DFT results

layered hexagonal (held flat) AlN with Mg on 8.33% of the cation sites and Ti on 8.33% of the cation sites, clamped to the wurtzite phase's (0001) plane at +1% biaxial strain, one quasi-random Al40Mg4Ti4N48 cell by HSE06 on r2SCAN+rVV10 geometries (remark: not checked against measurements) → film energy relative to the wurtzite-type film 246.7 meV per formula unit
layered hexagonal AlN co-doped with 16.7 cat% Mg and 16.7 cat% Zr, held flat, in-plane lattice fixed to that of wurtzite (0001) at +2% biaxial strain, one Al32Mg8Zr8N48 special quasirandom structure by r2SCAN+rVV10 (remark: not checked against measurements) → film energy relative to the wurtzite-type film 139.2 meV per formula unit
layered hexagonal (held flat) GaN with Mg on 16.7% of the cation sites and Ti on 16.7% of the cation sites, clamped to the wurtzite phase's (0001) plane at -2% biaxial strain, one quasi-random Ga32Mg8Ti8N48 cell by r2SCAN (remark: not checked against measurements) → film energy relative to the wurtzite-type film 490.0 meV per formula unit
layered hexagonal phase of GaN with a gadolinium cation fraction of 33.3%, constrained to stay flat, in-plane lattice fixed to that of wurtzite (0001) at +2% biaxial strain, one Ga32Gd16N48 special quasirandom structure by LDA (remark: not checked against measurements) → film energy relative to the wurtzite-type film 273.0 meV per formula unit
layered hexagonal (held flat) GaN with Ca on 16.7% of the cation sites and Hf on 16.7% of the cation sites, clamped to the wurtzite phase's (0001) plane at -2% biaxial strain, one quasi-random Ga32Ca8Hf8N48 cell by PBEsol (remark: not checked against measurements) → film energy relative to the wurtzite-type film 393.3 meV per formula unit
layered hexagonal (held flat) AlN with Zn on 16.7% of the cation sites and Hf on 16.7% of the cation sites, clamped to the wurtzite phase's (0001) plane at -2% biaxial strain, one quasi-random Al32Zn8Hf8N48 cell by LDA (remark: not checked against measurements) → film energy relative to the wurtzite-type film 432.7 meV per formula unit
layered hexagonal GaN co-doped with 8.33 cat% Ca and 8.33 cat% Hf, held flat, in-plane lattice fixed to that of wurtzite (0001) at +2% biaxial strain, one Ga40Ca4Hf4N48 special quasirandom structure by HSE06 on r2SCAN+rVV10 geometries (remark: not checked against measurements) → film energy relative to the wurtzite-type film 357.8 meV per formula unit
AlN, layered hexagonal, buckling suppressed by constraint, Si dopant on 6.25% and compensating V_cation on 2.08% of cation sites, in-plane lattice fixed to that of wurtzite (0001) at +1% biaxial strain, one Al44Si3N48 special quasirandom structure by HSE06 on r2SCAN+rVV10 geometries (remark: not checked against measurements) → film energy relative to the wurtzite-type film 335.1 meV per formula unit